r2SCAN+rVV10 gives the band of the bend of CH bonded to two C and Hf (mixed with the C-C stretch of CH bonded to two C and Hf; the highest in wavenumber of 5 such; 2 modes per cell) at the reacting site before the step O-Hf(C5H5)(NMe2)2* → O-HfH(C5H5)(NMe2)* + MeN=CH2 (earlier: HfCp(NMe2)3 binds at O-H and loses NMe2 as HNMe2) on (101) surface of α-cristobalite SiO₂ with 4.9 Q³ silanols/nm² (1.6 nm² cell) an assigned motion's contribution to the vibrational band of 48 %.